Computed values

Q: What does HSE06 give for Mg2ZrN2 (P-3m1)?
A: The electronic DOS in a window of about ±0.2 eV centered on the Fermi energy is 0.172 states/eV per atom.

Q: What does optB86b-vdW give for NiCuAl2 (R3m)?
A: The electronic DOS in a window of about ±0.2 eV centered on the Fermi energy is 0.357 states/eV per atom.

Q: What does HSE06+D3(BJ) give for Ti2SiPTe2 (P-4m2) (lattice parameters set to Hf2SiPTe2 values)?
A: The electronic DOS in a window of about ±0.2 eV centered on the Fermi energy is 0.246 states/eV per atom.

Q: What does PBEsol give for Sc3GeTe2 (Immm) (lattice parameters set to Sc3SiTe2 values)?
A: The electronic DOS in a window of about ±0.2 eV centered on the Fermi energy is 0.391 states/eV per atom.

Task: estimate the PBEsol result for W2IrNi (Pmmm).
Answer: electronic DOS in a window of about ±0.2 eV centered on the Fermi energy 0.708 states/eV per atom, average Fermi velocity 3.702 10⁵ m/s, arithmetic mean of the Voigt and Reuss shear moduli 142.3 GPa, polycrystalline Young's modulus (Hill) 372.3 GPa, polarization-averaged intraband plasma energy 5.596 eV and direction-averaged ρλ 8.961 10⁻¹⁶ Ω m²

Q: What does AM05 give for VZrCN (P4/nmm) (lattice parameters set to VTiCN values)?
A: The electronic DOS in a window of about ±0.2 eV centered on the Fermi energy is 0.461 states/eV per atom.

Q: What does WC give for Ti2W (I4/mmm)?
A: The electronic DOS in a window of about ±0.2 eV centered on the Fermi energy is 1.708 states/eV per atom and the average Fermi velocity is 2.641 10⁵ m/s.

Task: estimate the PBEsol result for MgPtSn (F-43m).
Answer: electronic DOS in a window of about ±0.2 eV centered on the Fermi energy 0.427 states/eV per atom, average Fermi velocity 9.625 10⁵ m/s, arithmetic mean of the Voigt and Reuss shear moduli 34.56 GPa, polycrystalline Young's modulus (Hill) 93.15 GPa, elastic stiffness constant C11 145.6 GPa and elastic stiffness constant C12 79.93 GPa